Calculated properties

transition-state theory on rev-vdW-DF2//r2SCAN+rVV10 predicts that the reaction Hf(NMe2)4 → C8H23HfN4* + H* (by C-H scission; Hf(NMe2)4 = tetrakis(dimethylamido)hafnium) at a full inhibitor layer of HCOOH (bound by HCOOH → CHO2* + ½ H2; 7.4 per nm²), less one molecule per cell, on bare W(110) (1.48 nm² cell, gas at 10 Pa) (remark: not checked against measurements; with estimated vibrations) has an Arrhenius activation energy of the reaction from the adsorbed state at 250 °C of 0.88 eV, a log k (base 10, k in s⁻¹) for the surface reaction from the adsorbed state at 250 °C of 0.0, a log10(k_−1/s⁻¹) for the reverse step at 250 °C of 10.4 and a log10 of the reactive sticking coefficient at 250 °C of -13.1.
transition-state theory on HSE06-D3(BJ)//r2SCAN+rVV10 predicts that the reaction [CH3O3S]* + MoCl5 → Cl* + [CH3O3S]MoCl4 at a full inhibitor layer of methanesulfonic acid (bound by MeSO3H + OH* → CH3SO3* + H2O; 3.4 per nm²) on a-SiO<sub>2</sub> with a surface OH coverage of 4.1 per nm² (1.45 nm² cell, gas at 10 Pa) (remark: not checked against measurements; a structure isn't fully relaxed; from a constrained structure, not a true saddle; one patch of a glass that a learned potential made; the slab has a lower form; with estimated vibrations) has an Arrhenius activation energy of the reaction from the adsorbed state at 400 °C of 1.28 eV, a log k (base 10, k in s⁻¹) for the surface reaction from the adsorbed state at 400 °C of 3.6, a log10(k_−1/s⁻¹) for the reverse step at 400 °C of 6.0 and a log10 of the reactive sticking coefficient at 400 °C of -8.3.
transition-state theory on r2SCAN+rVV10 gives the reaction N-H* + HfCp(OMe)3 → N-Hf(C5H5)(OMe)2* + MeOH (HfCp(OMe)3 = (cyclopentadienyl)trimethoxohafnium) at a full inhibitor layer of acetylacetone (enol) (bound by Hacac + NH2* → C5H7O2* + NH3; 3.4 per nm²), less one molecule per cell, on amorphous Si3N4 with 4.3 NH2 and 4.3 NH per nm² (1.16 nm² cell, gas at 10 Pa) (remark: not checked against measurements; its edge-sharing tetrahedra may be unusually reactive; one patch of a glass that a learned potential made; the slab has a lower form; with estimated vibrations) an Arrhenius activation energy of the reaction from the adsorbed state at 250 °C of 1.78 eV, a log10(ν / s⁻¹) of the reaction out of the adsorbed state at 250 °C of 13.1, a log k (base 10, k in s⁻¹) for the surface reaction from the adsorbed state at 250 °C of -4.0, a log10(k_−1/s⁻¹) for the reverse step at 250 °C of 8.1 and a log10 of the reactive sticking coefficient at 250 °C of -19.0.
transition-state theory on r2SCAN+rVV10 gives the reaction [C5H7O2]* + Mo(cht)(CO)3 → [C5H7O2]Mo(cht)(CO)2* + CO (Mo(cht)(CO)3 = tricarbonyl(cycloheptatriene)molybdenum) at a full inhibitor layer of acetylacetone (enol) (bound by Hacac + OH* → C5H7O2* + H2O; 3.6 per nm²) on a-Al<sub>2</sub>O<sub>3</sub> with a surface OH coverage of 7.2 per nm² (1.11 nm² cell, gas at 10 Pa) (remark: not checked against measurements; an unconfirmed saddle; one patch of a glass that a learned potential made; the slab has a lower form; with estimated vibrations) an Arrhenius activation energy of the reaction from the adsorbed state at 250 °C of 1.70 eV, a log10(ν / s⁻¹) of the reaction out of the adsorbed state at 250 °C of 11.8, a log k (base 10, k in s⁻¹) for the surface reaction from the adsorbed state at 250 °C of -4.6, a log10(k_−1/s⁻¹) for the reverse step at 250 °C of 10.6 and a log10 of the reactive sticking coefficient at 250 °C of -17.8.
transition-state theory on optB88-vdW//r2SCAN+rVV10 predicts that the reaction Ru(EtCp)(NC4H4) → C11H12NRu* + H* (by C-H scission; Ru(EtCp)(NC4H4) = (ethylcyclopentadienyl)(pyrrolyl)ruthenium) at a full inhibitor layer of bis(dimethylamino)dimethylsilane (bound by SiMe2(NMe2)2 → SiC6H17N2* + ½ H2; 1.9 per nm²) on Ru(0001) (clean surface) (1.57 nm² cell, gas at 10 Pa) (remark: not checked against measurements; an unconfirmed saddle; with estimated vibrations) has an Arrhenius activation energy of the reaction from the adsorbed state at 250 °C of 1.46 eV, a log k (base 10, k in s⁻¹) for the surface reaction from the adsorbed state at 250 °C of -1.5, a log10(k_−1/s⁻¹) for the reverse step at 250 °C of 8.5 and a log10 of the reactive sticking coefficient at 250 °C of -11.9.
transition-state theory on rev-vdW-DF2//r2SCAN+rVV10 predicts that the reaction F* + RuO4 → RuO4F* (bound by one of its O in the place of that F) on amorphous HfO2 with 6.7 F per nm² (1.19 nm² cell, gas at 10 Pa) (remark: this method missed its lab check on sticking probabilities; one patch of a glass that a learned potential made; the slab has a lower form) has an Arrhenius activation energy of the reaction from the adsorbed state at 250 °C of 1.59 eV, a log k (base 10, k in s⁻¹) for the surface reaction from the adsorbed state at 250 °C of -3.6, a log10(k_−1/s⁻¹) for the reverse step at 250 °C of 10.2 and a log10(forward TOF / s⁻¹) at 250 °C, without the back reaction of -9.0.
transition-state theory on rev-vdW-DF2//r2SCAN+rVV10 predicts that the reaction MoCl5 → MoCl4* + Cl* at a full inhibitor layer of benzenethiol (bound by PhSH → C6H5S* + ½ H2; 2.8 per nm²), less one molecule per cell, on TiN (100), bare (1.78 nm² cell, gas at 10 Pa) (remark: not checked against measurements; an unconfirmed saddle; the inhibitors move aside, over an unknown barrier; with estimated vibrations) has an Arrhenius activation energy of the reaction from the adsorbed state at 400 °C of 1.14 eV, a log k (base 10, k in s⁻¹) for the surface reaction from the adsorbed state at 400 °C of 4.7, a log10(k_−1/s⁻¹) for the reverse step at 400 °C of 9.7 and a log10(forward TOF / s⁻¹) at 400 °C, without the back reaction of 4.0.